Simulation summary

crystal; space group; case; theory; result
orthorhombic SrMgGe; Pnma; point defect V_Mg; DFT-HSE06; "transition level above valence band (0/-1) 0.00 eV; transition level below conduction band (0/-1) 0.39 eV; transition level above valence band (-1/-2) 0.03 eV; transition level below conduction band (-1/-2) 0.36 eV"
aluminum nitride; -; Ca_Al-H_i associate; DFT-HSE06; "transition level above valence band (+1/0) 0.49 eV; transition level below conduction band (+1/0) 5.11 eV; transition level above valence band (0/-2) 4.17 eV; transition level below conduction band (0/-2) 1.43 eV"